Simulation summary

the reaction Ni(CH2CHCH2)Cp(g) → Ni(s) + CpH(g) + 1/2 CH2CHCHCH2(g) + 1/2 C2H2(g); r2SCAN+rVV10//rev-vdW-DF2 (remark: this method missed its lab check, putting depositions too far uphill); ZPE-uncorrected reaction energy (electronic energies only) 0.98 eV; Gibbs reaction energy at 200 °C, all gases at 1 bar each 0.15 eV; Gibbs reaction energy at 300 °C, all gases at 1 bar each -0.01 eV; Gibbs reaction energy at 400 °C, all gases at 1 bar each -0.17 eV
reaction MoCp2Cl2(g) + 5/4 (CH3)2NNH2(g) → Mo(s) + 7/4 CpH(g) + 5/4 CH3NCH2(g) + 5/4 HCN(g) + 2 HCl(g); optB88-vdW//rev-vdW-DF2 (remark: this method missed its lab check, putting depositions too far uphill); ZPE-uncorrected reaction energy (electronic energies only) 3.30 eV; Gibbs reaction energy at 200 °C, all gases at 1 bar each -0.34 eV; Gibbs reaction energy at 300 °C, all gases at 1 bar each -0.99 eV; Gibbs reaction energy at 400 °C, all gases at 1 bar each -1.64 eV
reaction Hf(CH3)2Cp2(g) + 4 SiH3Cl(g) → HfSi(s) + 2 SiCl2(g) + 6 C2H4(g) + SiH4(g); rev-vdW-DF2 (remark: this method missed its lab check, putting depositions too far uphill); ZPE-uncorrected reaction energy (electronic energies only) 3.98 eV; Gibbs reaction energy at 200 °C, all gases at 1 bar each 1.15 eV; Gibbs reaction energy at 300 °C, all gases at 1 bar each 0.50 eV; Gibbs reaction energy at 400 °C, all gases at 1 bar each -0.12 eV
reaction 1/3 [CuCl]3(g) + 1/2 H2(g) → Cu(s) + HCl(g); RPBE//rev-vdW-DF2 (remark: this method missed its lab check, putting depositions too far uphill); ZPE-uncorrected reaction energy (electronic energies only) -0.01 eV; Gibbs reaction energy at 200 °C, all gases at 1 bar each -0.07 eV; Gibbs reaction energy at 300 °C, all gases at 1 bar each -0.08 eV; Gibbs reaction energy at 400 °C, all gases at 1 bar each -0.10 eV